First-principles data

formula & case & method & remark & nitrogen 1s core-level binding-energy shift relative to N bonded to 2 C and Ta in gaseous Ta[N(CH3)2]5, mean of 5 atoms of this kind [eV] \\
\hline
dehydrated amorphous SiO$_{2}$ with strained, exposed Si sites and 1.4 free OH/nm² & N atom (in C2H6N; bonded to 2 C, and to Si of the surface) of reacted Ta(NMe2)5 (split into C8H24N4Ta (on O) and C2H6N (on Si)), coverage 0.69 per nm² & PBEsol ΔSCF on r2SCAN+rVV10 geometries & not checked against measurements; one small patch, and a learned potential made the glass; the surface is metastable, as it has a lower form; other products may be lower & 1.56 \\